Computed values

Compound & Space group & Method & Electron effective mass [m₀] \\
\hline
Na2HgGeS4 & I-42m & r2SCAN meta-GGA & 0.24 \\